Computed values

With DFT-r2SCAN, we obtain for SrAu2Zn [R-3m] a crystallographic density Dx of 9.698 g cm⁻³, a mean NN distance of 2.826 Å, a lattice parameter a of 4.526 Å and a mean Au-site bond distance (CN = 7) of 2.852 Å.
With PBEsol on HSE06 bands + SOC, we obtain for ordered ZnS0.5Se0.5 [P3m1] a directionally averaged electron mobility at 300 K of 473.2 cm2/V·s, an electron mobility perpendicular to the c axis at 300 K of 461.8 cm2/V·s, a μe,∥c (300 K) of 496.0 cm2/V·s, a longitudinal electron mobility (parallel to stress, 300 K) of 496.0 cm2/V·s, a mean electron mobility transverse to the applied stress at 300 K of 461.8 cm2/V·s and a one-third of the trace of the hole mobility tensor at 300 K of 69.66 cm2/V·s.
Calculations on ScZn2 [P6/mmm] with PET-MAD-S 1.6 (machine-learned potential) yield a second-order elastic constant C44 of 39.80 GPa, a Poisson's ratio νH in the Hill approximation of 0.243, a polycrystalline P-wave velocity of 4.904 km/s, a S-wave velocity of the polycrystalline material of 2.857 km/s and a Debye temperature (elastic) of 366.4 K.
Calculations on BaRhGa [P4/nmm] with PBEsol+SOC yield a density of states N(E) averaged over approximately EF ± 0.2 eV of 0.392 states/eV per atom.
With HSE03, we obtain for TaNbSiGe [Pmm2] a density of states N(E) averaged over approximately EF ± 0.2 eV of 0.340 states/eV per atom, a mean magnitude of the group velocity on the Fermi surface of 6.642 10⁵ m/s, a Hill-averaged shear modulus GH of 65.60 GPa, a Young's modulus (Voigt–Reuss–Hill average) of 175.5 GPa, a Poisson's ratio νH in the Hill approximation of 0.338 and a polycrystalline P-wave velocity of 5.297 km/s.
With DFT-HSE06, we obtain for Rb2LiRhBr6 [P-3m1] (+2% uniaxial strain along [11-20]) a calculated lowest direct bandgap of 2.832 eV.
With DFT-r2SCAN, we obtain for PtNiGe2 [Pmc21] a volume of 14.9 A^3/atom.
With rSCAN, we obtain for Cs2Te [Fm-3m] a volume of 60.2 A^3/atom.